triclinic PtTiF4 (space group P-1, #2) by r2SCAN+U => formation energy from the elements -2.9 eV/atom
CSb7 (space group Fmmm) by r2SCAN+rVV10 => magnetic moment 0.0 Bohr magnetons per atom
SrRu2S5 (space group Pca21) by r2SCAN => calculated direct band gap 1.28 eV
(0001)-oriented trigonal Zn9Be2Mn2As2Te10 surface (space group P3m1, #156) by r2SCAN+rVV10 => surface energy γ 0.9 J/m²
monoclinic ScSbSe2 (space group P2_1/m, #11) by r2SCAN+rVV10 => volume per atom 28 A^3/atom
orthorhombic Ti2NiGe2 (space group Immm, #71) by r2SCAN => magnetic moment 0.0 Bohr magnetons per atom
orthorhombic Ti4CrMnInSb (space group Pmm2, #25) by r2SCAN => formation energy from the elements -0.2 eV/atom
triclinic Cu2ZrRuO6 (space group P1, #1) by r2SCAN => volume per atom 11 A^3/atom
triclinic K2Sr3Si8 (space group P1, #1), spin polarization neglected by r2SCAN => calculated bandgap 1.4 eV
Cs4In4Si4O15 (space group P1) by r2SCANh => formation energy from the elements -2.3 eV/atom
rhombohedral ZnMoN2 (space group R3m, #160) by the RPA on the bulk modulus (on r2SCAN's orbitals) => RPA bulk modulus 270 GPa
monoclinic Cr2RuS5 (space group C2/c, #15) by r2SCAN+rVV10 => formation energy from the elements -0.8 eV/atom
tetragonal TiSn2O4 (space group P4_2/mbc, #135) by r2SCAN => volume per atom 15 A^3/atom
CuMgCdInSe4 (space group Pc) by r2SCAN+rVV10 => elastic shear modulus 18 GPa, Young modulus 49 GPa
Ti11Mn8SnH8 (space group C2/m), double counting: fixed, bands: r2scan, kelvin: 600 by r2SCAN+DMFT at 600 K with a fixed double counting => percentage of magnetic-ion-derived states at the poorer edge of the DMFT gap Eg, reported as 0 if Eg is zero or set by a wide band 0.00 %
rhombohedral Bi6IrO12 (space group R3, #146) by r2SCAN => formation energy from the elements -0.9 eV/atom
orthorhombic Zr2WN4 (space group Cmmm, #65) by r2SCAN (remark: the magnetic order is undecided) => magnetic moment 0.0 Bohr magnetons per atom
trigonal Al3B (space group P-3, #147), spin polarization neglected by r2SCAN => mass density 2.75 g/cc, E_coh per atom 4.12 eV/atom, DOS at the Fermi level 0.298 per eV per atom
cubic SrMo8O24 (space group Pm-3, #200) by r2SCAN => mass density 4.71 g/cc, energy relative to competing phases 80 meV/atom, E_coh per atom 5.63 eV/atom, DOS at the Fermi level 0.14 per eV per atom
hexagonal WO3 (tungstia) (space group P6mm, #183) by r2SCAN+U => magnetic moment 0.0 Bohr magnetons per atom
trigonal Bi3GaSe6 (space group P3m1, #156) by r2SCAN+rVV10 => formation energy from the elements -0.5 eV/atom
Fr3(TeO3)I (space group P3) by r2SCANh => calculated bandgap 4.6 eV
Li4Si3(BF4)4F12 (space group I-43m) by G₀W₀@r2SCAN => calculated direct–fundamental quasiparticle gap difference (G₀W₀, electron–hole interaction neglected) 0.03 eV
rhombohedral Na9Fe4Mo5O24(PO4) (space group R3m, #160) by r2SCAN+U => volume per atom 13 A^3/atom
trigonal LaTh2 (space group P-3m1, #164) by r2SCAN+rVV10 => bulk modulus B0 42 GPa
Pt3RhO5 (space group P42/m) by r2SCAN+rVV10 (remark: the magnetic order is undecided) => magnetic moment 0.0 Bohr magnetons per atom
Co3Cu5 (space group P-3m1) by r2SCAN => formation energy from the elements 0.0 eV/atom
monoclinic RhZrTe4 (space group P2/m, #10) by r2SCAN+rVV10 => mass density 7.26 g/cc, energy relative to competing phases 139 meV/atom, E_coh per atom 4.27 eV/atom, DOS at the Fermi level 0.24 per eV per atom
monoclinic ordered Ba0.5Sr0.5I2 (space group P2_1/m, #11) by r2SCAN => formation energy from the elements -2.0 eV/atom
orthorhombic Ni2ZrCN4 (space group Pmm2, #25) by r2SCAN+rVV10 => volume per atom 15 A^3/atom
hexagonal Co2NbMoS6 (space group P6_3/mmc, #194) by r2SCAN+rVV10 => calculated bandgap 0.0 eV
Co2Al2S5 (space group Pmc21) by r2SCAN+rVV10 => maximum local magnetic moment 2.21 μ_B, μ_0M_s 0.00 T, energetic preference for ferromagnetism over the lowest-lying alternative ordering -159.1 meV per magnetic atom